SevenNet-0+D3(BJ) (machine-learned potential) run on NaBiTi₂O₆ (sodium bismuth titanate) (space group C2/m, #12), nitrogen incorporated on the oxygen sublattice (3-fold site), 1 in 18 finished: ΔE_sub = 4.1 eV